Simulation summary

Ti4Au6N3 [R-3m] was studied in r2SCAN, where its shear modulus μ equals 59 GPa and its elastic modulus equals 160 GPa. Y8AlSi2O16(AsO4) [P1] was studied in r2SCAN, where its calculated density equals 4.50 g/cm^3, its E_hull (compound itself excluded from the hull) equals 29 meV/atom and its cohesive energy (E_coh) equals 6.76 eV/atom. Ir2Mo3O12 [R-3c] was studied in HSE06, where its E_form equals -1.56 eV/atom. a PtRuP8F24(101) slab [C2] was studied in r2SCAN+rVV10 (remark: perhaps lowered by a distortion), where its surface energy equals 0.09 J/m2. BaUPt2 [Pmmn] was studied in r2SCAN, where its calculated density equals 11.99 g/cm^3, its E_hull (compound itself excluded from the hull) equals 41 meV/atom, its cohesive energy (E_coh) equals 5.54 eV/atom and its density of states at the Fermi level equals 0.86 per eV per atom. an AgTaS3(001) slab [Cmcm] was studied in r2SCAN+rVV10, where its IP equals 5.65 eV. Within r2SCAN, a Rb3Nb8O12(001) slab [I4mm] is found to have a surface energy of 0.17 J/m2. Ti2MoCo6Ni3 [R3m] was studied in r2SCAN, where its magnetization M equals 0.33 μB per atom.